Task: estimate the binary-encounter-Bethe (BEB) theory on G0W0 levels//ωB97X-D3(BJ) result for gaseous Mo(CO)5(CNMe) (name: pentacarbonyl(methyl isocyanide)molybdenum) (remark: not checked against measurements).
Answer: total electron-impact ionization cross section at 8 eV 0.239 Å², total electron-impact ionization cross section at 10 eV 1.45 Å², total electron-impact ionization cross section at 12 eV 2.55 Å², total electron-impact ionization cross section at 15 eV 4.42 Å², total electron-impact ionization cross section at 20 eV 9.87 Å² and total electron-impact ionization cross section at 30 eV 18.5 Å²

Task: estimate the binary-encounter-Bethe (BEB) theory on G0W0 levels//ωB97X-D3(BJ) result for gaseous Mo(PhEt) (name: (ethylbenzene)molybdenum) (remark: not checked against measurements).
Answer: total electron-impact ionization cross section at 8 eV 1.97 Å², total electron-impact ionization cross section at 10 eV 3.94 Å², total electron-impact ionization cross section at 12 eV 6.09 Å², total electron-impact ionization cross section at 15 eV 9.97 Å², total electron-impact ionization cross section at 20 eV 16.3 Å² and total electron-impact ionization cross section at 30 eV 24.5 Å²

Q: What does binary-encounter-Bethe (BEB) theory on G0W0 levels//ωB97X-D3(BJ) give for gaseous HfCp(OH) (name: (cyclopentadienyl)(hydroxo)hafnium) (remark: not checked against measurements; spin-contaminated)?
A: The total electron-impact ionization cross section at 8 eV is 1.12 Å², the total electron-impact ionization cross section at 10 eV is 2.38 Å², the total electron-impact ionization cross section at 12 eV is 3.84 Å², the total electron-impact ionization cross section at 15 eV is 6.33 Å², the total electron-impact ionization cross section at 20 eV is 10.4 Å² and the total electron-impact ionization cross section at 30 eV is 15.8 Å².

Q: What does binary-encounter-Bethe (BEB) theory on Hartree-Fock orbitals with an ωB97M-V threshold give for gaseous CoCp(CO)(OH2) (name: aqua(carbonyl)(cyclopentadienyl)cobalt) (remark: not checked against measurements; its ionization threshold is unsure; a ground state's spin is unsure)?
A: The total electron-impact ionization cross section at 8 eV is 0.339 Å², the total electron-impact ionization cross section at 10 eV is 1.13 Å², the total electron-impact ionization cross section at 12 eV is 2.08 Å², the total electron-impact ionization cross section at 15 eV is 3.41 Å², the total electron-impact ionization cross section at 20 eV is 6.61 Å² and the total electron-impact ionization cross section at 30 eV is 12.0 Å².

Q: What does binary-encounter-Bethe (BEB) theory on G0W0 levels//ωB97X-D3(BJ) give for gaseous CaMe2 (name: dimethylcalcium) (remark: not checked against measurements)?
A: The total electron-impact ionization cross section at 8 eV is 0.100 Å², the total electron-impact ionization cross section at 10 eV is 0.983 Å², the total electron-impact ionization cross section at 12 eV is 1.93 Å², the total electron-impact ionization cross section at 15 eV is 4.04 Å², the total electron-impact ionization cross section at 20 eV is 6.86 Å² and the total electron-impact ionization cross section at 30 eV is 10.2 Å².

Q: What does binary-encounter-Bethe (BEB) theory on G0W0 levels//ωB97X-D3(BJ) give for gaseous Ni(MeCp) (name: (methylcyclopentadienyl)nickel) (remark: not checked against measurements)?
A: The total electron-impact ionization cross section at 8 eV is 0.217 Å², the total electron-impact ionization cross section at 10 eV is 1.01 Å², the total electron-impact ionization cross section at 12 eV is 1.95 Å², the total electron-impact ionization cross section at 15 eV is 4.03 Å², the total electron-impact ionization cross section at 20 eV is 7.97 Å² and the total electron-impact ionization cross section at 30 eV is 13.7 Å².